Computed values

zinc diphosphide (P-3m1) / hybrid DFT (HSE06) / computed bandgap energy 0.00 eV; vs experimental value: ZnP2 (β): band gap 1.6 eV (single crystal, direct, forbidden transition, E perpendicular to c, optical absorption)
Ag2LiAsTe4 (I-4) / hybrid DFT (HSE06) / computed bandgap energy 0.62 eV
GePTe3 (R-3), +3% biaxial strain in the (0001) plane, other dimensions held / r2SCAN+D3(BJ) (remark: doubtful: it relaxed to a cell whose proportions differ from the given one's by over 8%; without LO-TO splitting) / top zone-centre optical mode 295 cm-1
In3AlPAs3 (R3m), +3% uniaxial strain along [1-100] / hybrid DFT (HSE06) (remark: without LO-TO splitting) / top zone-centre optical mode 364 cm-1
AuBO2 (Cc), on the lattice of AgBO2 / hybrid DFT (HSE06) / computed minimum vertical band gap 1.815 eV
BiGaSeO6 (P312), on the lattice of BiGaTeO6 / DFT-PBEsol / lowest zone-center optical phonon frequency (negative if imaginary) 62.31 cm-1 / average electronic part of the relative permittivity 5.975 / zero-frequency electronic refractive index (directional average) 2.444 / birefringence n∥ − n⊥ relative to the optic axis 0.018
BaLaS2F (P4/nmm) / DFT-PBEsol / heat of formation -2.65 eV per atom
Ti8Si5C (I-4) / DFT (r2SCAN) / mass density 4.308 g cm⁻³ / mean nearest-neighbour distance 2.361 Å / cell length a 7.349 Å / length of lattice vector c 7.642 Å / Ti-site bond distance averaged over the first neighbor shell 2.669 Å